Within DFT-r2SCAN, monoclinic Ta5WN3 (Cm) is found to have an a of 5.263 Å, a b-axis length of 9.111 Å, a lattice constant c of 4.936 Å, a crystallographic density D_x of 15.86 g/cm³, a mean NN distance of 2.126 Å and a conventional unit-cell parameter β of 90.35 degrees.